DFT results

B3 beryllium sulfide | HSE03 | calculated direct gap E_g,dir 6.609 eV